Computed values

| Formula | System | Functional | Remark | Result |
|---|---|---|---|---|
| reaction H2O2 + SiH(GeH3)3 → H2O + SiH(GeH3)2(OGeH3) in aqueous solution | pure water as a continuum only, non-dissociated solutes at 1 mol/L | PBE0-D3(BJ)/SMD//B3LYP-D4 | checked against only a few measurements | ΔG_rxn at 25 °C -386.6 kJ mol⁻¹ |
| reaction HF + GeH2F(SiH3) → GeHF2(SiH3) + H2 in aqueous solution | pure water as a continuum only, non-dissociated solutes at 1 mol/L | ωB97M-V/SMD//B3LYP-D4 | checked against only a few measurements; the continuum hydrates HF too weakly | ΔG_rxn at 25 °C -44.3 kJ mol⁻¹; electronic energy difference ΔE_el (products minus reactants) -38.8 kJ mol⁻¹ |